crystal; system; method; remark; ΔE_seg (bulk Cu substitutional reference, negative = exothermic segregation) [eV]
In at the fcc Cu Σ9 (114)[1-10] symmetric tilt GB; solute on the roomiest Cu site, 1.08 nm² of boundary per solute atom; r2SCAN meta-GGA; this method missed its lab check; -0.62
rhenium at the coincidence-lattice interface of copper (111) with the titanium-terminated (111) face of TiN; solute on an Cu site, 1.1 Å from the interface, 0.66 nm²/solute, 4:3 matched surface cells, rotated 30°, TiN strained by -2.4%/-2.4%; r2SCAN meta-GGA; "not checked against measurements; an idealized interface, with no sites tried inside the TiN"; -1.09